First-principles data

[MS-B86bl] hexagonal PbPd₂ in P6₃/mmc, No. 194, +2% isotropic strain within the (0001) plane: calculated energy band gap = 0.00 eV